Computed values

La6SiP2Se3 (#12), neutral interstitial hydrogen, supercell size: 36 atoms by LDA → electronic density of states near the Fermi level (within about 0.4 eV) 0.326 states/eV per atom
YbCsCl3 (#166), rubidium replacing cesium, 1 in every 7 substituted by GGA-PBEsol → theoretical largest spacing between adjacent energy levels near the Fermi level 0.657 eV, theoretical E_LUMO − E_HOMO 0.657 eV
Zn2Ni4Y2La(010) surface (#12), slab thickness = 6.2 Å by GGA-PBEsol → electronic density of states near the Fermi level (within about 0.2 eV) 0.696 states/eV per atom
Al8IrTiHf (#139) by HSE06 → electronic density of states near the Fermi level (within about 0.4 eV) 0.326 states/eV per atom, enthalpy of mixing ΔH_mix from the P4/mmm end members Hf2IrAl8 and Ti2IrAl8 5.345 meV per atom
SrPt2ZnIn (I-4m2), neutral Pt vacancy, 25-atom cell by r²SCAN → electronic density of states near the Fermi level (within about 0.4 eV) 0.425 states/eV per atom
MgSrBa2(110) surface (#99), slab thickness = 9.0 Å by HSE06 → WF 2.43 eV
Mn5V4Nb(101) surface (#123), slab thickness = 8.5 Å by HSEsol → theoretical band gap Eg 0.00 eV
IrSb2 (P21/c), (010) surface, 13.1 Å film by HSE06 → ionization potential (IP) 4.91 eV